Computed values

1. Na<sub>3</sub>CrH<sub>6</sub> (#12), ε<sub>biax</sub> = -1.5% in the (001) plane: HSE06 net spin moment 0.30 Bohr magnetons per atom
2. Ti<sub>3</sub>TaMn<sub>4</sub> (#69): PBEsol cell parameter a 5.927 Å, b 8.383 Å, lattice parameter c 16.76 Å, mass per unit volume 8.681 g/cc, mean distance to the closest neighbouring atom 2.560 Å